Calculated properties

## diffusion of the pair of substitutional Si and a vacancy on Al sites along the Σ3 (111)[1-10] symmetric tilt grain boundary in CsCl-type RhAl
RPBE results
remark: not checked against measurements
ΔE_m ([1-10]): 1.81 eV
ΔE_m ([11-2]): 1.81 eV
lowest-direction migration energy relative to bulk: -0.26 eV
migration barrier in the easiest direction minus the bulk's, plus the segregation energy: -1.39 eV

## OH-saturated 4H-SiC(0001), each outermost Si carrying one OH, ordered monolayer of the aminosilane C16H37NSi (O-H* + R-SiMe2(NMe2) → O-SiMe2R* + HNMe2, R = dodecyl)
r2SCAN+rVV10 on rev-vdW-DF2 geometries results
remark: not checked against measurements; on the hexagonally stacked one of this polytype's two terraces; a small difference, which magnifies errors
ΔE per added molecule (2.04 → 2.44 molecules/nm², ΔE < 0 favorable): 0.1 eV

## rutile tin dioxide [#136], Zn replacing Sn paired with H at an interstitial site, lowest-energy configuration for each charge state
DD-r2SCAN results
remark: not checked against measurements
Ω_rel at q = 0: 3.6 Å^3

## aqueous-phase silicon–oxygen bond scission by H2F3⁻ in silicon oxynitride modeled as the Si(NH2)3-OSiH3 cluster, 3 extra explicit H2O, [etchant] = 1 M, associative pathway
LC-ωPBE-D3(BJ)/SMD//B3LYP-D4 results
remark: this method missed its lab check; probably overstates the barrier, as another protonated group would leave first
Gibbs energy of activation at 25 °C taken as the largest increase from the reactants or any preceding minimum on or off the reaction path: 89.6 kJ mol⁻¹
log10 of the reaction rate per bond in 1/s from the Eyring equation at 25 °C with 1 M etchant: -2.9

## α-cristobalite SiO2(101) terminated by 4.9 non-geminal single silanol groups per nm², reaction O-Fe(C5H5)* + H2O → O-Fe(OH)* + CpH (co-reactant's ligand exchange; following O-H* + FeCp2 → O-Fe(C5H5)* + CpH; the grafted Fe is bonded to one O and one OH of the surface), periodic surface cell, 1.63 nm²
r2SCAN+rVV10 results
remark: not checked against measurements
adsorption energy of the reactant before it reacts (negative values mean binding): -0.85 eV
energy of reaction between isolated reactants and isolated products: 0.57 eV
best-site reaction energy including product desorption, from separated reactants to separated products (best of the sites found): 0.28 eV
ΔE_rxn from the separated reactants to the adsorbed products, prior to desorption: -0.53 eV
desorption energy of the gas-phase product: 1.10 eV

## monoclinic hafnium oxide, Zr replacing Hf paired with Cu at an interstitial site, charge 0, spin 1/2, about C1 symmetry, nucleus: Hf with 7 O at 2.04 to 2.25 Å, 3.41 Å from the atom with the most spin
r2SCAN on HSE06 geometries results
remark: hardly checked against measurements for such a metal; this charge is never the stable one; the isotropic part lacks core polarization
A_iso(¹⁷⁷Hf): 19.1 MHz
dipolar ¹⁷⁷Hf hyperfine coupling constant T (A∥ = a_iso + 2T): -0.61 MHz

## earliest transition state on the aqueous H2O2 oxidation path of the Si-Si bond of the silicon cluster Si(SiH3)(OH)2-SiH3, 2 further explicit waters, etchant at 1 mol/L, multistep oxidation; at this point: Si-O forms and 2 H transfers
B3LYP-D4/C-PCM results
Si-Si bond distance (bond to the leaving group): 2.363 angstrom
imaginary frequency (absolute value): 508 cm^-1
d(Si–O) of the forming bond: 1.875 angstrom
angle θ between the incipient bond and the bond to the leaving group (LG): 91 deg

## O vacancy near the amorphous HfO2/amorphous In3GaZn2O8 interface, 2.0 Å into the amorphous In3GaZn2O8 from interface 2, total charge 0, reaction: the O vacancy + H2 → 2 H on its cations
HSE06 results
remark: one path at one site in one model; only one step of a longer route, starting from an intermediate; not checked against measurements
formation energy of the initial state from the neutral site and gas-phase H2: 0.94 eV
energy of the transition state with respect to the neutral site plus free H2: 1.53 eV

## SiH2I adsorbed on Si-terminated PtSi(011) (axes b < a < c) precovered with 6.3 I per nm², 1.58 nm² cell
rev-vdW-DF2 results
remark: the surface itself rearranges
shortest adsorbate-surface Si-Si bond length: 2.37 angstrom
length of the longest Si-H bond within the adsorbed species: 1.49 angstrom
internal Si-I bond length of the adsorbate: 2.49 angstrom

## calcium fluoride [#225], Ga interstitial migration, path: the lowest for long-range travel, charge +3
r2SCAN results
remark: depends on the cell's size; not checked against measurements
lowest principal value of the elastic dipole difference, saddle point minus orientation-averaged ground state (positive = expansive): 0.6 eV
intermediate principal component of the activation elastic dipole, saddle point minus orientation-averaged ground state (positive if it expands the crystal): 3.3 eV
largest principal value of the saddle-point elastic dipole tensor relative to the orientationally averaged ground-state dipole tensor (positive for lattice expansion): 20.7 eV

## NH2/NH-terminated β-Si3N4(0001) (6.0 NH2 nm⁻², 6.0 NH nm⁻²), band of the rock of NH2 bonded to Si (the 2nd highest in wavenumber of 3 such; one mode per cell) at the reacting site before the step N-H* + N-Hf(NH2)3* → (N)2Hf(NH2)2* + NH3 (earlier: HfCl4 binds at N-H and loses Cl as HCl, then NH3 replaces the grafted group's Cl with NH2, releasing HCl (three times)), supercell cross-section 1.5 nm²
r2SCAN+rVV10 results
remark: such values missed their lab check in r2SCAN+rVV10
harmonic vibrational frequency: 925 cm^-1

## WF6 on AlN(10-10) with NH2 on all top Al sites and H on all top N sites, one per site, molecular adsorption, coverage 1.08 nm⁻²
RPBE-D3//r2SCAN+rVV10 results
remark: not checked against measurements; at best metastable, as a reacted form is lower in r2SCAN+rVV10; a bond of the surface opens
adsorption energy, negative when adsorption is favourable: -0.91 eV

## deprotonation of [Mn(C2H6O7P2)(H2O)4] to [Mn(C2H5O7P2)(H2O)4]⁻ and H⁺ in aqueous solution, ligand, in any protonation state: 1-hydroxyethane-1,1-diphosphonate
PBE0-D3(BJ)/SMD//B3LYP-D4 with 12 explicit outer waters results
remark: the same calculation in ωB97M-V/SMD missed its lab check; the method's mean absolute error on like measurements is 2.2 log units
ionisation constant pKa at 25 °C: 4.8

## gaseous InMe(NH2), name: amido(methyl)indium
G0W0@ωB97X-D3(BJ)//ωB97X-D3(BJ) results
remark: not checked against measurements
ionisation energy of occupied level 1, counted from the highest, degenerate levels grouped: 7.4 eV
ionisation energy of occupied level 2, counted from the highest, degenerate levels grouped: 9.0 eV
ionisation energy of occupied level 3, counted from the highest, degenerate levels grouped: 10.0 eV
ionisation energy of occupied level 4, counted from the highest, degenerate levels grouped: 10.7 eV
ionisation energy of occupied level 5, counted from the highest, degenerate levels grouped: 13.3 eV
ionisation energy of occupied level 6, counted from the highest, degenerate levels grouped: 13.9 eV

## monoclinic zirconia [#14], Hf replacing Zr paired with Si replacing Zr, charge -1, spin 1/2, about C1 symmetry, nucleus: Hf with 7 O at 2.04 to 2.26 Å, part of the defect, 3.45 Å from the atom with the most spin
PBEsol on HSE06 geometries results
remark: the isotropic part lacks core polarization
A_iso(¹⁷⁷Hf): 15.4 MHz
dipolar ¹⁷⁷Hf hyperfine coupling constant T (A∥ = a_iso + 2T): 1.02 MHz

## theta-Al2O3 [C2/m], vacancy of O, on the O site with 3 Al neighbours at a mean 1.83 Å, net spin 0 μB at charge +2 and 1 μB at charge +1
HSE06 + one-dimensional multiphonon theory results
remark: one charge is never the lowest (negative U); one vibration describes it poorly; from an extrapolated curve; near or past the s-wave limit, so it only shows fast capture; depends on where the coupling is taken; such values missed their lab check badly, and real capture can be far faster
direct nonradiative multiphonon electron capture cross section at T = 300 K, initial charge state +2: 1.8e-13 cm²
direct nonradiative multiphonon electron capture cross section at T = 150 K, initial charge state +2: 3e-13 cm²
direct nonradiative multiphonon electron capture cross section at T = 450 K, initial charge state +2: 1.6e-13 cm²
direct multiphonon electron capture coefficient at 300 K for the defect in charge state +2: 3.3e-06 cm³/s
apparent activation energy for thermally activated electron capture, from σ_n(T) near 300 K, capture at charge +2: -0.01 eV